DFT results

* GaRhMg2 [No. 194], Pb(Ga) defect, substitution level 1/8: optB88-vdW near-Fermi-level density of states (DOS, window half-width ≈ 0.4 eV) 0.505 states/eV per atom
* A15 Nb3Si [No. 223], Cu(Nb) defect, substitution level 1/24: PET-MAD-S 1.6 (machine-learned potential) substitution energy 0.94 eV
* Al2CaSrO5 [No. 8]: HSE06 (remark: doubtful: the cell and its end members may not have kept one structure) Ca2Al2O5–Sr2Al2O5 mixing energy (Ima2 endmembers as reference) 13.07 meV atom⁻¹
* 4H hexagonal Ag, (11-20)-oriented surface, t_film = 5.7 Å: PET-MAD-S 1.6 (machine-learned potential) surface energy σ 1.08 J/m^2; vs experiment: Ag (Fm-3m): mean surface energy = 1.14 J/m² (crystal-vapour)
* 1T-HfTe2 [No. 164], Se(Te) defect, substitution level 1/18: HSE06+D3(BJ) near-Fermi-level density of states (DOS, window half-width ≈ 0.4 eV) 0.163 states/eV per atom
* PtTeSeS3 [No. 1]: optB88-vdW near-Fermi-level density of states (DOS, window half-width ≈ 0.4 eV) 0.258 states/eV per atom
* RhLa3Se2 [No. 139]: PET-MAD-S 1.6 (machine-learned potential) (remark: without LO-TO splitting) ω_max(Γ) 156 cm-1
* AlZn7 [No. 12], H(i)^{0} defect, 32 atoms/cell: HSE06 (remark: doubtful) near-Fermi-level density of states (DOS, window half-width ≈ 0.4 eV) 0.273 states/eV per atom
* In7PAs4Sb2 [No. 160], As(In)^{0} defect (site 3 of 7), 42-atom cell, chemical potentials of the pure elements: PBEsol (remark: doubtful: it relaxed to a cell whose proportions differ from the given one's by over 8%) energy of formation 1.09 eV
* CuNiCo5 [No. 160]: EAM (force field) (remark: without LO-TO splitting) ω_max(Γ) 308 cm-1
* YFeSi [P4/nmm], (100) surface, 8.0 Å film: PET-OMat-S (machine-learned potential) surface energy σ 1.58 J/m^2
* tetragonal ZrO2, Ag(Zr) defect, doped with 6.25% silver: r2SCAN total magnetization of the cell 0.999 μ_B, largest local magnetic moment (spin contribution) 0.298 μ_B
* In2ZnAg2S5 [No. 8], (010)-oriented surface, t_film = 4.0 Å: optPBE-vdW conduction band minimum below the vacuum level 4.32 eV
* PdRh2La2 [No. 127], (101)-oriented surface, t_film = 3.4 Å: optB88-vdW work function φ 2.88 eV
* beta′-Mg9Si5, Pt(Si) defect (site 3 of 3), substitution level 1/10: PBEsol near-Fermi-level density of states (DOS, window half-width ≈ 0.4 eV) 0.237 states/eV per atom
* MnN [No. 225]: PBEsol (remark: not the ground state) lattice parameter a 4.039 angstrom